DFT results

compound, symmetry, theory, result
Ti2SnN, P63/mmc, r²SCAN, formation energy per atom -1.2 eV atom⁻¹
Be₄PoSe₃, Pmm2, r2SCAN+rVV10, incompressibility 72 GPa
Be₃Ge₂SiAs₆, Fdd2, HSE, calculated E_g (direct) 1.66 eV; calculated band gap with SOC 1.31 eV
WMnIr₂, P4/mmm, r²SCAN, degree of current spin polarization (negative when minority-spin dominated) 0.00 %; minimum plasma energy ħω_p over all directions 2.55 eV; free-carrier plasma frequency along the direction where it is highest 5.67 eV; resistivity–mean free path product 11.9 10⁻¹⁶ Ω m²; product of bulk resistivity and mean free path along the most favourable axis 9.0 10⁻¹⁶ Ω m²; worst-axis ρλ product 33.7 10⁻¹⁶ Ω m²